Calculated properties

DFT (PBE) run on GeSb₂SeTe₃, 2D slab finished: computed largest energy gap near the Fermi level = 0.364 eV, computed energy of the lowest unoccupied state relative to the highest occupied state = 0.364 eV